1. monoclinic BGSe (Pc), Sb at the Se position (Sb_Se) (site 7 of 7), 1 in 14: PBE+D4 (remark: doubtful) net spin magnetic moment per cell 0.290 Bohr magnetons, largest atomic spin magnetic moment 0.059 Bohr magnetons
2. orthorhombic K2MnS2 (Ibam), Ba at the K position (Ba_K), 12.5% Ba: DFT-PBEsol net spin magnetic moment per cell 19 Bohr magnetons, largest atomic spin magnetic moment 3.916 Bohr magnetons